DFT results

crystal, functional, energy from the start [eV]
"Si: the Si(001) surface with 1 Ge, 1 O, 1 Si and 3 H added, structure c1d3f7", PBEsol, -3.46